DFT results

amorphous InGaZnO4 cooled from the melt at 270 K/ps, O atom (bonded to 1 Ga and 3 Zn; 3.17 Å from the defect) at an O vacancy (charge 0; the missing O was bonded to 1 In and 2 Zn; nearest metals Zn at 1.7 Å, Zn at 1.7 Å, In at 2.5 Å, Ga at 3.6 Å and Zn at 3.6 Å) / LAK on r2SCAN geometries (remark: such values missed their lab check; a learned potential made the glass) / ¹⁷O QCC (C_Q): -3.20 MHz